Computed values

compound, space group, system, functional, μ(Sb) [Bohr magnetons], relaxation volume [Å3], nearest Sb–Al separation [Å], nearest Sb–C separation [Å], nearest Sb–Ta separation [Å]
AlTa₂C, "P6₃/mmc, no. 194", substitutional antimony impurity at the tantalum site, r2SCAN meta-GGA, 0, 7.8, 2.66, 3.00, 3.21